DFT results

PET-OMAD-S+D3(BJ) (machine-learned potential) run on barium lead vanadium oxide (BaPb2V6O18) (space group C2), [001]–[010] shear strain: +4.5% finished: energy relative to the unstrained cell = 1.930 meV/atom, shear stress = 0.943 GPa
SOGGA11 run on wurtzite magnesium selenide (space group P6_3mc), -2.4% isotropic strain within the (10-10) plane finished: energy relative to the unstrained cell = 5.192 meV/atom, mean in-plane stress, positive in tension = -1.161 GPa
PET-OMat-S (machine-learned potential) run on intermetallic BaIrNiCu (space group R3m), -0.8% isotropic strain within the (0001) plane finished: energy relative to the unstrained cell = 2.162 meV/atom, mean in-plane stress, positive in tension = -2.027 GPa
r²SCAN run on niobium diarsenide (NbAs2) (space group C2/m), +1.5% isotropic strain within the (001) plane finished: energy relative to the unstrained cell = 7.200 meV/atom, mean in-plane stress, positive in tension = 4.083 GPa